Calculated properties

hydroxylated α-Al2O3 (0001) facet with bridge-bonded OH at a surface concentration of 15.3/nm², C atom (in a molecule with no bond to the surface; bonded to 3 C and Ru; one of 2 alike) of intact adsorbed tricarbonyl(2,3-dimethylbutadiene)ruthenium, at a coverage of 0.73/nm²
functional: r²SCAN ΔSCF on r²SCAN+rVV10 geometries
remark: not checked against measurements
core-level C 1s binding-energy shift (relative to C bonded to 3 C and Ru in gaseous Ru(dmbd)(CO)3): -1.34 eV
initial-state part of the C 1s shift (relative to C bonded to 3 C and Ru in gaseous Ru(dmbd)(CO)3): -0.60 eV
final-state (screening) part of the C 1s shift (relative to C bonded to 3 C and Ru in gaseous Ru(dmbd)(CO)3): -0.74 eV

the reaction Co(EtCp)2* → Co(cyclo[C(CHCH3)CHCHCHCH])(EtCp)* + H* on Si-terminated CoSi2(111) precovered with 16.1 Si per nm², 1.49 nm² cell
functional: harmonic transition-state theory on RPBE//rev-vdW-DF2
remark: may be too fast, as any rise to the separated fragments isn't counted
log10 of the rate constant of the forward reaction in s⁻¹ at 200 °C: 0.8
log10 of the rate constant of the forward reaction in s⁻¹ at 300 °C: 2.9
log10 of the rate constant of the forward reaction in s⁻¹ at 400 °C: 4.4
log10 of the reactive sticking probability at 300 °C: -14.2

silicon, substitutional Al dopant next to a substitutional Zn dopant, ground-state configuration in each charge state
functional: DD-r²SCAN
relaxation volume in charge state 0: 8.1 Å^3
lowest (most negative or least positive) strain derivative of the formation energy among defect orientations, (001) biaxial tension, q = 0: -92 meV/%
biaxial strain coefficient of the defect formation energy ((001) plane, tensile positive), highest value over all orientations, charge state 0: -49 meV/%
minimum ∂E_form/∂ε over orientations, uniaxial tension along [110] with lateral relaxation, charge state 0: -109 meV/%
dE_f/dε for uniaxial stress ∥ [110] (ε > 0 in tension, q = 0, max. over orientations): 23 meV/%

freestanding HfO2 membrane with (010) faces and 6 cation layers, derived from the centrosymmetric Pbcn polymorph, H2O adsorbed on both surfaces at 2 per 25 Å² each, indexed to lattice parameters 4.9, 5.7 and 5.2 Å
functional: r²SCAN+rVV10
remark: this method missed its lab check; it may have no barrier to the lower form; only metastable
surface energy γ (mean of both faces, relative to the crystal and free H2O at 0 K): -0.10 J/m²
adsorption energy per H2O relative to the bare film (negative if favorable): -1.465 eV

bare Rh(111), Cl atom (in Cl4Ta; bonded to Ta) of the adsorbed product of the step TaCl5 → TaCl4* + Cl*, coverage 1.01 per nm²
functional: RPBE ΔSCF on r²SCAN+rVV10 geometries
remark: not checked against measurements; the product may have lower forms
ΔE_B(Cl 2p3/2) + Φ(adsorbate-free surface), relative to the average over 5 Cl bonded to Ta in gaseous TaCl5: -2.48 eV

amorphous In-Ga-Zn oxide (In:Ga:Zn = 1:2:1), O atom (bonded to 1 In, 1 Ga and 1 Zn at 1.88 to 2.14 Å), defect-free, quenched sample 6
functional: r²SCAN with semicore states
remark: such values missed their lab check; a learned potential made the glass
C_Q (e²qQ/h) of ¹⁷O: 2.03 MHz

reaction MoH2(EtCp)2* → MoH2(EtCp)* + (EtCp)* on Mo(110) precovered with 9.1 O per nm², in-plane cell area 1.75 nm²
functional: r²SCAN+rVV10//rev-vdW-DF2
remark: the same calculation in rev-vdW-DF2 missed its lab check on clean surfaces' barriers; an adsorbate's ring lies on the surface, and has nearly left its metal
activation energy from the adsorbed reactant: 0.21 eV

F at the Cu(111)/bilayer graphene coincidence interface, solute density one per 0.66 nm², 12:13 coincidence cell, 16.1° rotation, graphene strained by -1.5% and -1.5%
functional: r²SCAN+rVV10
remark: not checked against measurements; an idealized interface, with no sites tried inside the graphene
minimum segregation energy over all sites, relative to a substitutional site in bulk Cu (negative if bound): -2.08 eV

the reaction SiH2Cl2* → SiH2Cl* + Cl* on Si-terminated NiSi2(111) precovered with 15.6 Ni per nm², 1.15 nm² cell
functional: RPBE//rev-vdW-DF2
remark: it binds differently on the clean surface
coverage-induced shift of the transition-state energy from its clean-surface value, both relative to the gas phase: -1.48 eV

IGZO (P2/m, no. 10), interstitial O next to interstitial O, cation-ordered structure, total magnetic moment 1 μB for q = -1 and 0 μB for q = -2
functional: HSE06 + one-dimensional multiphonon theory
remark: one charge is never the lowest (negative U); the pair isn't bound at some charges; from an extrapolated curve; other routes probably dominate; such values missed their lab check badly, and real capture can be far faster
direct nonradiative multiphonon hole capture cross section at T = 300 K, initial charge state -2: 3.4e-16 cm²
direct nonradiative multiphonon hole capture cross section at T = 150 K, initial charge state -2: 1.6e-16 cm²
direct nonradiative multiphonon hole capture cross section at T = 450 K, initial charge state -2: 8.8e-16 cm²
hole capture coefficient C_p at 300 K by direct multiphonon capture, initial charge state -2: 2.8e-09 cm³/s
thermal activation energy of σ_p near 300 K, hole capture by the defect in charge state -2: 0.05 eV

AlH(N(CH3)2)2 on the Al-terminated Ni2Al3(10-11) surface
functional: rev-vdW-DF2
zero-point energy change on adsorption (ΔZPE): 0.05 eV
adsorption-induced work function change at a coverage of one adsorbate per 1.21 nm²: -0.34 eV
highest harmonic wavenumber of the adsorbate: 3011 cm-1

Σ = 3 [1-10] symmetric tilt boundary on (111) in face-centered cubic Au, extension normal to the interface at 0 K, in-plane cell vectors frozen, 12-site bicrystal, minimum width 2.9 Å, interfaces 14 Å apart, 450 eV kinetic energy cutoff, strain relative to the solute-free bicrystal length, tensile stress positive
functional: DFT-r2SCAN
normal stress at 0% strain: -0.5 GPa
normal stress at 3% strain: 4.6 GPa
normal stress at 6% strain: 8.1 GPa
normal stress at 9% strain: 10.6 GPa

amorphous InGaZnO_x (In/Ga/Zn molar ratio 1/3/6), O atom (bonded to 1 In, 1 Ga and 1 Zn at 1.80 to 2.20 Å), no defects, quench #8
functional: r²SCAN with semicore states
remark: such values missed their lab check; a learned potential made the glass
C_Q (e²qQ/h) of ¹⁷O: 3.27 MHz

bare anatase-phase TiO2 (101) substrate, F atom (bonded to C; one of 7 alike) of intact adsorbed octafluorocyclobutane, at a coverage of 0.86/nm²
functional: r²SCAN on r²SCAN+rVV10 geometries
net Bader charge of the fluorine atom in the ground state: -0.65 e
Q_Bader of F (final state, incl. core-hole charge): 0.08 e
extra electrons in the adsorbate's Bader volumes with the core hole relative to the ground state (overestimate of charge transfer): 0.03
spread of the F 1s initial-state shifts across like atoms (highest minus lowest): 0.31 eV

short-circuited TiN(111)/ZrO2(001)/TiN(111) capacitor with a polar Pca2_1 film and N-terminated electrodes, 8 cation layers thick, rock-salt TiN strained to match the film, abrupt interfaces, single domain, polarization referenced to cubic fluorite, layers numbered from the interface the polarization points away from
functional: r²SCAN+rVV10
remark: not checked against measurements; an electrode reconstructed
plane-resolved DOS at E = E_F in cation plane no. 7: 0.00018 per eV per cation
plane-resolved DOS at E = E_F in cation plane no. 8: 0.0029 per eV per cation

CH2CCHCC adsorbate on Al/Cu-terminated η2-CuAl(001) slab (axes b < c < a)
functional: rev-vdW-DF2
Bader charge on the adsorbate (net): -2.36 e
adsorption-induced work function change at a coverage of one adsorbate per 1.23 nm²: 0.22 eV
highest harmonic wavenumber of the adsorbate: 2999 cm-1